Computed values

Formula  System  Theory  Remark  Result
SiH3SiH2/Mo3Si(110) (Si termination, CO precoverage 3.0 nm⁻²)  supercell area of 1.35 nm²  rev-vdW-DF2  an adsorbate has partly split  minimum Si(ads)-Si(surf) bond distance 2.30 Å; d(Si_ads–Mo_surf), shortest 2.50 Å; d(H_ads–Mo_surf), shortest 1.83 Å; maximum Si-H bond length within the adsorbate 1.69 Å; silicon–silicon bond length in the adsorbate 2.72 Å
SiF on Si-terminated NbSi2(10-12) with 13.7 preadsorbed Si atoms per nm²  supercell area of 1.53 nm²  rev-vdW-DF2  the surface itself rearranges; the layer has a lower arrangement that the search missed  minimum Si(ads)-Si(surf) bond distance 2.38 Å; fluorine–silicon bond length in the adsorbate 1.62 Å
adsorbed SiH2CH3 on the Si-terminated tetragonal-phase WSi2(112) slab with a preadsorbed CO coverage of 9.6 nm⁻²  supercell area of 1.24 nm²  rev-vdW-DF2  the surface itself rearranges; the layer rearranges into a lower form than its reference; the layer has a lower arrangement that the search missed; the search may have missed a lower arrangement of the layer; may include a further rebuilding of the surface; the layer is metastable  minimum Si(ads)-Si(surf) bond distance 2.37 Å; carbon–hydrogen bond length in the adsorbate 1.10 Å; carbon–silicon bond length in the adsorbate 1.87 Å; silicon–hydrogen bond length in the adsorbate 1.49 Å
SiH2CH3 adsorbed on Si-terminated PtSi(011) (axes b < a < c) precovered with 3.8 CH2CHCH2 per nm²  1.58 nm² cell  rev-vdW-DF2  -  minimum Si(ads)-Si(surf) bond distance 2.37 Å; carbon–hydrogen bond length in the adsorbate 1.10 Å; carbon–silicon bond length in the adsorbate 1.89 Å; silicon–hydrogen bond length in the adsorbate 1.50 Å
SiH3SiH2SiH2 on Si-terminated TaSi2(10-12) with 15.7 F atoms per nm² preadsorbed  supercell area of 1.53 nm²  rev-vdW-DF2  the surface itself rearranges; the layer rearranges into a lower form than its reference; the layer has a lower arrangement that the search missed; the search may have missed a lower arrangement of the layer; may include a further rebuilding of the surface  minimum Si(ads)-Si(surf) bond distance 2.42 Å; silicon–hydrogen bond length in the adsorbate 1.49 Å; silicon–silicon bond length in the adsorbate 2.35 Å
SiCl2SiCl3(ads) on Mo5Si3(110) with Si termination  -  rev-vdW-DF2  -  minimum Si(ads)-Si(surf) bond distance 2.38 Å; d(Cl_ads–Mo_surf), shortest 2.50 Å; maximum Cl-Si bond length within the adsorbate 2.51 Å; silicon–silicon bond length in the adsorbate 2.42 Å
SiH3 adsorbed on Si-terminated C54-TiSi2(111) precovered with 15.4 F per nm²  1.36 nm² cell  rev-vdW-DF2  the surface itself rearranges; the layer rearranges into a lower form than its reference; the layer has a lower arrangement that the search missed; may include a further rebuilding of the surface  minimum Si(ads)-Si(surf) bond distance 2.36 Å; silicon–hydrogen bond length in the adsorbate 1.49 Å